DFT results

| Compound | Space group | System | Functional | Remark | Result | observed |
|---|---|---|---|---|---|---|
| TaRu5Si4 | P4/mmm | - | PBEsol+SOC | doubtful | density of states within about 0.2 eV of the Fermi level 0.337 states/eV per atom | - |
| Nb2O5 (diniobium pentoxide) | C2/m, no. 12 | ε_[001] = +3%, uniaxial | r2SCAN+D3(BJ) | - | static dielectric constant 46 | unstrained Nb2O5 (amorphous): static permittivity 40 |
| NaYIn2Br6 | R3 | +3.6% shear strain between [0001] and [11-20] | r2SCAN+rVV10+SOC | - | calculated band gap 3.4 eV | - |
| CdZn3S2Se2 | Amm2, no. 38 | - | GW (G₀W₀@r2SCAN) | - | calculated smallest direct gap 2.378 eV | - |
| LiAgZnSiSe3Te | P1, no. 1 | - | optB88-vdW | - | volume 25 Å³ per atom | - |
| Sr3CaO8 | P2, no. 3 | - | MS2 | doubtful: it includes the strain energy of another functional's geometry | energy of mixing from SrO2 and CaO2 in the C2/c structure 12.22 meV/atom | - |
| NaAuF6 | R-3m, no. 166 | at 1.5 GPa | LDA | without LO-TO splitting | highest zone-center phonon frequency 637 cm⁻¹ | - |
| Ba2HfS2Se2 | I4/mmm, no. 139 | - | SG4 | - | shear modulus (Hill average) 30.39 GPa; Young's modulus (Hill average) 77.77 GPa; elastic constant C11 133.0 GPa; elastic constant C12 29.62 GPa; elastic constant C13 25.40 GPa | - |